- 3R-CNb2S2: vdW-DF3-opt2 net moment 0.00 μB per atom
- hexagonal HgNa3 (P6_3/mmc): r2SCAN+rVV10 net moment 0.00 μB per atom
- GaAsBr (P-3m1): r2SCAN+rVV10 net moment 0.00 μB per atom
- tetragonal InO6SbTi (P4_2nm): hybrid DFT (HSE06) net moment 0.00 μB per atom
- orthorhombic Ca3Ge3Sn2 (Cmcm): r2SCAN+rVV10 net moment 0.00 μB per atom
- hexagonal MoN2Sc (P6_3/mmc): r2SCAN+rVV10 net moment 0.00 μB per atom
- orthorhombic CdF4Sn (Aem2): DFT (r2SCAN) net moment 0.00 μB per atom
- cubic boron phosphate (Pa-3): DFT (r2SCAN) net moment 0.00 μB per atom
- orthorhombic ClFOPb2 (Cmme): DFT (r2SCAN) net moment 0.00 μB per atom
- tetragonal calcium fluoroberyllate (I4_1/amd): DFT (r2SCAN) net moment 0.00 μB per atom
- rhombohedral Au7Rb4Tl2 (R-3m): DFT (r2SCAN) net moment 0.00 μB per atom
- cubic Sc4Sn3 (I-43d): DFT (r2SCAN) net moment 0.00 μB per atom
- orthorhombic Ge2LiSbTe4 (Cmmm): r2SCAN+rVV10 net moment 0.00 μB per atom
- Li4WO5 (I4/m): DFT (r2SCAN) net moment 0.00 μB per atom
- orthorhombic RhSn2 (Cmce): DFT (r2SCAN) net moment 0.00 μB per atom
- trigonal Be2Ir3Si (P-3m1): DFT (r2SCAN) net moment 0.00 μB per atom
- trigonal BaLi3 (P-3m1): DFT (r2SCAN) (remark: the magnetic order is undecided) net moment 0.10 μB per atom
- hexagonal B4Li3Mg (P-6m2): DFT (r2SCAN) net moment 0.00 μB per atom
- tetragonal Be2CuTi (P4/mmm): r2SCAN+rVV10 (remark: the magnetic order is undecided) net moment 0.00 μB per atom
- cubic NiTeZr (F-43m): DFT (PBEsol) net moment 0.00 μB per atom
- cubic Br6In2Zr (Fm-3m): r2SCAN+rVV10 net moment 0.00 μB per atom
- hexagonal SbSr (P6_3/mmc): DFT (r2SCAN) net moment 0.00 μB per atom
- trigonal Bi2Na3Y (P-3m1): DFT (r2SCAN) net moment 0.00 μB per atom
- tetragonal BLaNNi (P4/nmm): r2SCAN+rVV10 net moment 0.00 μB per atom
- Cs3AuCN2 (Pmmm): r2SCAN+rVV10 net moment 0.00 μB per atom
- tetragonal Ag6As2Ba (P4/mmm): DFT (r2SCAN) net moment 0.00 μB per atom
- MgZnSi2O6 (P21/c): DFT (r2SCAN) net moment 0.00 μB per atom
- triclinic Cl6I2TaTl (P-1): r2SCAN+rVV10 net moment 0.00 μB per atom
- rhombohedral Br2Ge5In4Se4 (R-3m): r2SCAN+rVV10 net moment 0.00 μB per atom
- orthorhombic GaLa3 (Cmcm): DFT (r2SCAN) net moment 0.00 μB per atom
- monoclinic Ba5F6Sb2Te5 (Pm): rev-vdW-DF2 net moment 0.00 μB per atom
- rhombohedral potassium cyanate (R-3m): DFT (r2SCAN) net moment 0.00 μB per atom